Calculated properties

clean Cu(111) surface, reaction Hf(OiPr)4 → Hf(OiPr)3* + OiPr* (Hf(OiPr)4 = tetraisopropoxohafnium) at a full inhibitor layer of acetylacetone (enol) (bound by Hacac → C5H7O2* + ½ H2; 2.7 per nm²), 1.48 nm² supercell / r2SCAN+rVV10 (remark: not checked against measurements; a product has no bond to the surface, and might desorb; includes a rearrangement of the surface; the inhibitors move aside, over an unknown barrier) / reaction energy with the products still adsorbed, referenced to the separated reactants -1.63 eV
biaxially strained H-covered Si(001)-(2×1), ε = +3.0%, reaction PH3(g) + H* → PH2* + H2(g) (exchange with a surface group; the two bonds swap partners) at a surface Si atom, 2.51 nm² surface cell / HSE06-D3(BJ)//r2SCAN+rVV10 (remark: not checked against measurements) / ΔE‡ (from the adsorbed state) 2.19 eV / apparent activation energy (TS relative to the separated reactants) 1.84 eV / E_b,rev referenced to the adsorbed products 2.24 eV / ΔE‡_overall, largest rise from any state to a subsequent one, desorption step included 2.19 eV
a-SiO₂ with OH coverage of 4.1 nm⁻², C atom (in C2H2; bonded to H and C, and to Si of the surface) of reacted C2H2 (inserted into a surface Si-O bond), surface coverage 0.69 nm⁻² / HSE06 ΔSCF on r2SCAN+rVV10 geometries (remark: its lab check passed, but had no case like this; one small patch, and a learned potential made the glass; the surface is metastable, as it has a lower form; other products may be lower) / C 1s binding energy (referenced to the vacuum level of the adsorbate-free surface, calibrated to one measured line) 290.00 eV
interstitial O in a-InGaZnO₄ at a reduced density of 4.75 g/cm³, incorporated as peroxide when the defect charge is 0, one O forming bonds of 2.17 and 2.25 Å to In, the other of 2.09 Å to Zn and 2.16 Å to In, Fermi level at the CB minimum, chemical potential set by ½O₂ / DFT (r2SCAN) (remark: a learned potential made the glass; not checked against measurements, and a related check on crystals missed; a single hole may be bound too weakly; one site in one model; includes a lasting rearrangement of the glass) / formation energy of the defect in the -1 charge state -0.36 eV